DFT results

r2SCAN meta-GGA run on MnP-type IrSi (No. 62) (remark: doubtful: it includes the strain energy of another functional's geometry) finished: heat of formation = -0.73 eV per atom [measured: formation enthalpy = -133.89 kJ/mol]
MACE-MPA-0 (machine-learned potential) run on CaMnB4C4 (No. 83) finished: heat of formation = 0.04 eV per atom
GGA-PBE run on YGa2Al3N6 (No. 8) finished: heat of formation = -0.97 eV per atom
SCAN run on ScInAlN3 (No. 156) (remark: doubtful: it includes the strain energy of another functional's geometry) finished: heat of formation = -1.06 eV per atom
GGA-PBE run on YScGa2O6 (No. 14) (remark: doubtful: it includes the strain energy of another functional's geometry) finished: heat of formation = -2.52 eV per atom
GGA-PBE run on Li2VTaO6 (No. 146) finished: heat of formation = -2.50 eV per atom
r2SCAN meta-GGA run on CuSbF2Cl2 (No. 31) (remark: doubtful: it includes the strain energy of another functional's geometry) finished: heat of formation = -1.35 eV per atom
r²SCAN+SOC run on TiNbRu2 (P4/mmm) (remark: doubtful: it includes the strain energy of another functional's geometry) finished: heat of formation = -0.55 eV per atom
optB88-vdW run on ZrPtS4 (No. 10) (remark: doubtful: it includes the strain energy of another functional's geometry) finished: heat of formation = -1.14 eV per atom
MACE-MPA-0 (machine-learned potential) run on EuFe2As2 (No. 139) finished: heat of formation = -0.59 eV per atom
PBE+U run on Rb2Cd3NiF10 (No. 2) finished: heat of formation = -2.55 eV per atom
PET-OMat-S (machine-learned potential) run on SrCaMn2Bi4 (No. 99) (remark: not the ground state) finished: heat of formation = -0.24 eV per atom
rSCAN run on Cs2NaAgF6 (No. 225) (remark: doubtful: it includes the strain energy of another functional's geometry) finished: heat of formation = -2.29 eV per atom
GGA-PBE run on CuScSe2 (I41/amd) finished: heat of formation = -0.95 eV per atom
GGA-PBE run on Sc8AlInN10 (No. 166) finished: heat of formation = -1.57 eV per atom
r2SCAN meta-GGA run on Pb3GeSn2 (No. 8) finished: heat of formation = 0.14 eV per atom
r2SCAN meta-GGA run on CsTlPtCl3Br3 (No. 160) finished: heat of formation = -1.17 eV per atom
r2SCAN meta-GGA run on Pd4Au3Ag2In3 (No. 164) finished: heat of formation = -0.32 eV per atom
GGA-PBE run on CdZnTe2 (P-4m2) finished: heat of formation = -0.58 eV per atom
r2SCAN meta-GGA run on TiGeSi2O8 (P3m1) finished: heat of formation = -2.70 eV per atom
GGA-PBEsol run on PbS (Cmcm) (remark: doubtful: it includes the strain energy of another functional's geometry) finished: heat of formation = -0.53 eV per atom [measured: PbS (Fm-3m): formation enthalpy = -100.4 kJ/mol (298 K)]
SevenNet-l3i5+D3(BJ) (machine-learned potential) run on LiHSbNbO6 (No. 146) finished: heat of formation = -1.75 eV per atom
GGA-PBE run on ScLuO3 (No. 156) finished: heat of formation = -3.52 eV per atom
GGA-PBEsol run on Cu2CdHfO4 (No. 107) finished: heat of formation = -1.26 eV per atom